Calculated properties

* InGaZnO<sub>4</sub> (amorphous, low density, 5.53 g/cm³), O atom (of a hydroxyl; neighbours Ga at 1.95 Å (which has 4 O), Zn at 2.07 Å (5 O), Zn at 2.36 Å (5 O); H at 0.968 Å; 0.97 Å from the defect) at interstitial H (charge +1; as a hydroxyl; nearest metals Ga at 2.3 Å, Zn at 2.6 Å, Zn at 2.9 Å, Zn at 3.6 Å and Zn at 3.6 Å), spectrum broadened by 1 eV, photon energies calibrated using the experimental ZnO peak: r²SCAN with half a core hole (remark: not checked against measurements; a learned potential made the glass; includes a lasting rearrangement of the glass) absolute height of the 1st of 2 peaks in the oxygen K-edge absorption spectrum 1.60 Mb, σ<sub>abs</sub> at O K-edge peak 2 of 2 0.66 Mb